SnSi4Ge5 (space group No. 8), +2.4% uniaxial strain along [001] / PBEsol / energy relative to the unstrained structure 5.723 meV per atom / uniaxial tensile stress (negative in compression) 3.403 GPa